{"formula": "AgV3O8", "sg": "P-3m1, no. 164", "xc": "DFT (r2SCAN)", "m* of holes parallel to the (001) plane [mₑ]": 9.3, "hole effective mass along the c axis [mₑ]": 10}
{"formula": "Ba2PdAu3", "sg": "Pmm2, no. 25", "xc": "DFT (r2SCAN)", "DOS(EF) (with SOC) [per eV per atom]": 0.34}